crystal, method, mean interatomic distance between lead and its 9 nearest neighbouring atoms [angstrom]
scotlandite (PbSO₃), PBE, 2.786